Simulation summary

crystal  symmetry  experiment  theory  calculated electronic band gap [eV]
Cs₂SrCd₂S₄  C2/m, no. 12  -  HSE  2.96
V₃PtN  C2/m, no. 12  -  r²SCAN  0.00
Ga3AlN4  Pm  Al0.25Ga0.75N (alloy): optical gap = 4.2 eV (film, nanostructure, 10 K, approximate absorption edge, waveguide layer in GaN quantum dot heterostructure, photoluminescence excitation)  GW (G0W0@r²SCAN)  4.11
Y₃Pd₂Ag₃  P-62m, no. 189  -  r²SCAN  0.00
Ag₂AsO₄  Fddd, no. 70  -  HSE  0.00
BiCuF₆  R-3, no. 148  -  HSE  2.18
Ba₄AsPBr₂  P2/m, no. 10  -  HSE  1.76
FeNi4Zn  C2/m  -  HSE  0.00
C₆H₁₄ClGdN₁₀O₇  P-1, no. 2  -  HSE  5.42
Sr₄Mg₃  P6/mmm, no. 191  -  r²SCAN  0.00
LaCuAsF  P4/nmm, no. 129  -  HSE  0.00
Rb₂PtBr₂F₄  I4/mmm, no. 139  -  HSE  2.75
LaAgSi  P-6m2, no. 187  -  HSE  0.00
Bi2AlS4Cl  C2/m  -  r²SCAN+rVV10  2.12
BiMgCoO₅  P2₁/c, no. 14  -  HSE  2.22
Co₂FeGe  P4/mmm, no. 123  -  HSE  0.00